First-principles data

At the rev-vdW-DF2 level, a freestanding sheet of Ga1 Ge1 Sb1 Te4 (space group R3m, no. 160) (1-layer slab) (remark: doubtful) shows a work function of 5.04 eV.
According to r2SCAN meta-GGA, a (010)-oriented surface of Ge1 Ni1 Pt1 (space group Pmmn, no. 59) (11.0 Å thick film) has a work function of 4.97 eV.